DFT results

Within PBEsol, RuNiCuAl2 in I4mm, No. 107 (uniaxial strain ε = -1.2% along [110]) is found to have a near-Fermi-level density of states (DOS, window half-width ≈ 0.2 eV) of 0.435 states/eV per atom, a directionally averaged bare plasma frequency of 5.151 eV, a direction-averaged resistivity scaling figure of merit (ρ_0λ) of 10.40 10⁻¹⁶ Ω m², a strain energy per atom of 1.387 meV/atom and a σ (uniaxial, tension positive) of -3.088 GPa.
Within r2SCAN, InBSb2 in P-4m2 is found to have a volume per atom of 25.8 Å³/atom.
As measured, BiTaO4 (phase not stated) has a band gap of 2.7 eV. BiTaO4 (bismuth tantalate) in P2/c, No. 13 was studied in HSE06, where its theoretical E_g equals 3.89 eV.
Within PBEsol+U, Mg2Sc6O in Fm-3m, No. 225 is found to have a lowest optical phonon frequency at Γ (imaginary shown as negative) of 59.41 cm^-1.
Within HSE06, Na2HfBrI5 in I4mm is found to have a theoretical E_g of 2.93 eV.
Ca2ZnO3 in P-3m1, No. 164 was studied in PBEsol, where its total (electronic + ionic) dielectric constant equals 22.6.
Within MACE-MPA-0 (machine-learned potential), Cs4K3RbTe4 in P-43m, No. 215 is found to have an E_f of -1.03 eV per atom.
Bi2O2Te (bismuth oxytelluride) in I4/mmm, No. 139 ((110) biaxial strain, ε = -1.6%) was studied in PBEsol, where its lowest optical phonon frequency at Γ (imaginary shown as negative) equals 54.27 cm^-1.
KN3 (potassium azide) in R-3m, No. 166 was studied in PET-OMat-S (machine-learned potential), where its lowest optical phonon frequency at Γ (imaginary shown as negative) equals 124.0 cm^-1.
W2IrRu in I4/mmm, No. 139 was studied in vdW-DF-cx, where its near-Fermi-level density of states (DOS, window half-width ≈ 0.2 eV) equals 0.767 states/eV per atom and its mean Fermi velocity ⟨v_F⟩ equals 6.054 10⁵ m/s.
Experimentally, unstrained AlN (2H, P63mc) has a thermal conductivity of 2.85 W/(cm K). Experimentally, unstrained AlN (P63mc) has a thermal conductivity of 285 W/(m K) (300 K) and a thermal conductivity of 170 W/(m K) (packaging material). w-aluminum nitride ((10-10) biaxial strain, ε = -2.4%) was studied in PET-OMat-S+D3(BJ) (machine-learned potential), where its mean κ_lat (T = 300 K) equals 361.5 W/mK, its lattice thermal conductivity perpendicular to the c axis at 300 K equals 368.1 W/mK, its phonon thermal conductivity along the c-axis at 300 K equals 348.2 W/mK and its directionally averaged lattice thermal conductivity at 300 K without isotope scattering equals 362.0 W/mK.
Al3P2As in Imm2, No. 44 ((001) biaxial strain, ε = -0.8%) was studied in DD-r2SCANH, where its theoretical lowest direct bandgap equals 2.480 eV.
Within PBEsol, MgScIrSn in F-43m, No. 216 is found to have a second-order elastic constant C44 of 91.98 GPa and a Poisson's ratio (Voigt–Reuss–Hill average) of 0.363.
Zn4S3Se in P-4m2, No. 115 was studied in HSE06, where its theoretical lowest direct bandgap equals 2.925 eV.
Within HSE06, CaCrMnP2 in I-4m2, No. 119 ((100) biaxial strain, ε = +3%) is found to have a theoretical E_g of 0.00 eV.
Within PET-OMat-S (machine-learned potential), K2NiF4-type Ca2SiO4 in I4/mmm (+2% biaxial strain in the (100) plane, other dimensions held) is found to have a strain energy per atom of 9.650 meV/atom and a mean biaxial stress (tension positive) of 6.706 GPa.